r²SCAN+rVV10 predicts that Cs3LaY2Se6 (C2/m, No. 12) has an electron effective mass m* of 0.52 m_0. r²SCAN predicts that MnFe4IrSi2 (P-4m2) has a DOS at E_F of 0.46 per eV per atom. r²SCAN+rVV10 gives C8H18N2NiP2S2 (P21/c, No. 14) a bulk modulus B_0 of 10 GPa. r²SCAN+rVV10 predicts that MgGa2Te2Se2 (C2, No. 5) has a conduction-band density-of-states effective mass of 0.50 m_0, an effective density of states in the conduction band at 300 K of 8.8e+18 per cm³, a ΔE to next CB of 0.22 eV, a m_h of 0.51 m_0, a valence band DOS mass of 1.1 m_0 and a valence band effective density of states N_v at 300 K of 2.8e+19 per cm³. r²SCAN predicts that Sc2NiPdC (P4/mmm) has a DOS at E_F of 0.43 per eV per atom. r²SCAN gives RbCO (I4/mmm, No. 139) an average Bader volume of Rb of 25.8 Å3, an average Bader volume of C of 11.0 Å3 and an average Bader volume of O of 17.2 Å3. r²SCAN gives Sc3BiP2 (P63/mmc, No. 194) a theoretical band gap including spin-orbit coupling of 0.00 eV. r²SCAN+rVV10 gives FrGaSeS (P-1, No. 2) a conduction-band density-of-states effective mass of 1.6 m_0, an effective density of states in the conduction band at 300 K of 5.3e+19 per cm³, a ΔE to next CB of 0.31 eV, a m_h of 1.9 m_0, a valence band DOS mass of 3.7 m_0 and a valence band effective density of states N_v at 300 K of 1.8e+20 per cm³.